First-principles data

With DFT-PBEsol, we obtain for CmNi2 [Fd-3m] (remark: not the ground state) a lowest optical-branch frequency at the BZ center (negative for an imaginary mode) of 106.6 1/cm.
Calculations on Co3Nb2O8 [P-1] with SevenNet-l3i5 (machine-learned potential) yield a lowest optical-branch frequency at the BZ center (negative for an imaginary mode) of 97.61 1/cm.
With DFT (r2SCAN), we obtain for HgCd4Se5 [R3m] a lowest optical-branch frequency at the BZ center (negative for an imaginary mode) of 19.17 1/cm, an average lattice thermal conductivity at 300 K of 1.948 W/m-K, a 300 K lattice thermal conductivity (LTC) transverse to the c axis of 2.259 W/m-K and a κ_l,avg (300 K, no isotope scattering) of 1.972 W/m-K.
Calculations on ordered Ta2CSi0.5Ge0.5 [#187] with PET-OMat-S (machine-learned potential) yield a lowest optical-branch frequency at the BZ center (negative for an imaginary mode) of 68.73 1/cm.
Calculations on AuAgCl6 [#149] (+3.38% [0001]/[1-100] shear strain) with DFT (LDA) yield a lowest optical-branch frequency at the BZ center (negative for an imaginary mode) of 62.39 1/cm.
Calculations on Sc5GaN6 [P2/m] with DFT-PBEsol yield a lowest optical-branch frequency at the BZ center (negative for an imaginary mode) of 98.92 1/cm.
Calculations on MgCd4S3Te2 [R3m] (on the lattice of MgZn4S3Te2) with MACE-MPA-0 (machine-learned potential) yield a lowest optical-branch frequency at the BZ center (negative for an imaginary mode) of -38.29 1/cm.
With DFT-PBEsol, we obtain for ordered Mg0.5Hg0.5O [#166] a lowest optical-branch frequency at the BZ center (negative for an imaginary mode) of 133.6 1/cm, a relative permittivity ε_r (electronic contribution, averaged over directions) of 5.294, an average lattice thermal conductivity at 300 K of 20.92 W/m-K, a 300 K lattice thermal conductivity (LTC) transverse to the c axis of 17.30 W/m-K, a lattice contribution to the c-axis thermal conductivity at 300 K of 28.14 W/m-K and a κ_l,avg (300 K, no isotope scattering) of 21.39 W/m-K.
Calculations on Pd2Fe7 [P-31m] (on the lattice of Co2Fe7) with PET-OMat-S (machine-learned potential) yield a lowest optical-branch frequency at the BZ center (negative for an imaginary mode) of 127.3 1/cm.
With DFT (r2SCAN), we obtain for Cd4Hg2STe5 [#156] (-2% biaxial strain parallel to (0001)) a lowest optical-branch frequency at the BZ center (negative for an imaginary mode) of 14.12 1/cm.
Calculations on Ba2CaSbBr2Cl [#123] with hybrid DFT (HSE06) yield a lowest optical-branch frequency at the BZ center (negative for an imaginary mode) of -65.74 1/cm.
Calculations on YGaOSe2 [#129] (keeping the YInOSe2 lattice) with DFT (r2SCAN) yield a lowest optical-branch frequency at the BZ center (negative for an imaginary mode) of -134.7 1/cm.
Calculations on Mo2GaC [#12] with PET-OMat-S (machine-learned potential) yield a lowest optical-branch frequency at the BZ center (negative for an imaginary mode) of 91.91 1/cm.
With r²SCAN+D3(BJ), we obtain for Hf2TiSe6 [R-3] (+3% biaxial strain in the (0001) plane) a lowest optical-branch frequency at the BZ center (negative for an imaginary mode) of 54.78 1/cm.
With DFT (r2SCAN), we obtain for Sc2S3 [C2/c] a lowest optical-branch frequency at the BZ center (negative for an imaginary mode) of 116.6 1/cm, an average lattice thermal conductivity at 300 K of 5.244 W/m-K and a κ_l,avg (300 K, no isotope scattering) of 5.260 W/m-K.
Calculations on MgPt6Pd [#225] with SG4 yield a lowest optical-branch frequency at the BZ center (negative for an imaginary mode) of 92.57 1/cm.
With DFT (r2SCAN), we obtain for InAl2As3 [Imm2] (-3.6% biaxial strain in the (001) plane, other dimensions held) a lowest optical-branch frequency at the BZ center (negative for an imaginary mode) of 63.30 1/cm.
With DFT (r2SCAN), we obtain for ordered Hg0.5Zn0.5Se [#31] a lowest optical-branch frequency at the BZ center (negative for an imaginary mode) of 18.20 1/cm, an average lattice thermal conductivity at 300 K of 1.161 W/m-K and a κ_l,avg (300 K, no isotope scattering) of 1.170 W/m-K.
With DFT (r2SCAN), we obtain for In4As2NP [#8] (external pressure of 0.5 GPa) a lowest optical-branch frequency at the BZ center (negative for an imaginary mode) of 36.00 1/cm.
Calculations on cubic calcium metasilicate perovskite with rigid-ion Morse (force field) yield a lowest optical-branch frequency at the BZ center (negative for an imaginary mode) of 240.8 1/cm.
With rVV10, we obtain for Sn3S5Te [#157] a lowest optical-branch frequency at the BZ center (negative for an imaginary mode) of 56.69 1/cm.
With DFT-PBEsol, we obtain for Na2HgSiSSe3 [#8] a lowest optical-branch frequency at the BZ center (negative for an imaginary mode) of 46.62 1/cm.
Calculations on YGe2NbO8 [#82] with PET-MAD-S 1.6+D3(BJ) (machine-learned potential) yield a lowest optical-branch frequency at the BZ center (negative for an imaginary mode) of 147.6 1/cm, an average lattice thermal conductivity at 300 K of 6.600 W/m-K, a 300 K lattice thermal conductivity (LTC) transverse to the c axis of 7.808 W/m-K, a lattice contribution to the c-axis thermal conductivity at 300 K of 4.184 W/m-K and a κ_l,avg (300 K, no isotope scattering) of 6.642 W/m-K.
With r²SCAN+rVV10, we obtain for 2H-vanadium ditelluride a lowest optical-branch frequency at the BZ center (negative for an imaginary mode) of 21.55 1/cm.
Calculations on AuAgZnIn [F-43m] with PET-OMAD-S (machine-learned potential) yield a lowest optical-branch frequency at the BZ center (negative for an imaginary mode) of 74.54 1/cm.
With PET-MAD-S 1.6 (machine-learned potential), we obtain for CsSnH [Ama2] a lowest optical-branch frequency at the BZ center (negative for an imaginary mode) of 33.37 1/cm.
Calculations on ZnBiS2I [#12] with DFT (r2SCAN) yield a lowest optical-branch frequency at the BZ center (negative for an imaginary mode) of -82.23 1/cm.
With DFT-PBEsol, we obtain for Ag2ScInBr6 [#146] a lowest optical-branch frequency at the BZ center (negative for an imaginary mode) of 32.52 1/cm, a relative permittivity ε_r (electronic contribution, averaged over directions) of 5.631 and a n_∞ (orientational average) of 2.373.
Calculations on niobium dioxyfluoride [#74] with DFT-PBEsol yield a lowest optical-branch frequency at the BZ center (negative for an imaginary mode) of -125.8 1/cm, a relative permittivity ε_r (electronic contribution, averaged over directions) of 5.150 and a n_∞ (orientational average) of 2.269.
With MACE-MPA-0 (machine-learned potential), we obtain for L12 TiPd3 [#221] a lowest optical-branch frequency at the BZ center (negative for an imaginary mode) of 146.2 1/cm.
With PET-OMat-S (machine-learned potential), we obtain for vanadium digermanide [#139] a lowest optical-branch frequency at the BZ center (negative for an imaginary mode) of 157.4 1/cm.
With hybrid DFT (HSE06), we obtain for Mg2CoSn [#194] a lowest optical-branch frequency at the BZ center (negative for an imaginary mode) of 85.25 1/cm.